DFT results

According to r2SCAN+SOC, the (010) facet of orthorhombic Sc2SbBi in Pbcm, No. 57 (thickness t = 7.2 Å) has an IP of 4.61 eV.
At the HISS level, an ultrathin sheet of rhombohedral Sn3S4Se2 in R3, No. 146 (1 ML) (remark: doubtful) shows an IP of 7.22 eV.